First-principles data

Task: estimate the DFT (r2SCAN) result for Y$_{18}$Cu$_6$TiSi$_5$S$_{42}$(10$\bar{1}$1) (space group R3).
Answer: surface energy γ 0.75 J m⁻²

Task: estimate the an optimally tuned hybrid with spin-orbit coupling result for Cs$_2$CaF$_4$ (space group I4/mmm).
Answer: calculated energy gap 10.93 eV

Task: estimate the DFT (r2SCAN) result for SnNbO$_4$ (space group C2/c).
Answer: magnetic moment 0.00 μB per atom

Task: estimate the r²SCAN+rVV10 result for LiBa$_4$Sb$_3$O$_{12}$ (space group Im$\bar{3}$m).
Answer: volume per atom 13.9 Å³ per atom

Task: estimate the r²SCAN+rVV10, against HSE06's band edges result for interstitial O in MgHg2CdS4 (space group I-42m).
Answer: defect donor level below the conduction band edge 1.20 eV and depth of the deepest CTL from the closest band edge 0.54 eV

Q: What does r²SCAN+rVV10 give for AgIn$_3$As$_2$Se$_2$ (space group Fmm2)?
A: The modulus of rigidity (G) is 19 GPa and the E-modulus is 52 GPa.

Q: What does DFT (r2SCAN) give for Pd$_7$InGe$_2$(1 0 5) (space group I4/mmm)?
A: The work function is 4.47 eV.

Q: What does RPBE give for a (1 1 0)-oriented surface of famatinite (Cu$_3$SbS$_4$)?
A: The surface energy γ is 0.11 J m⁻².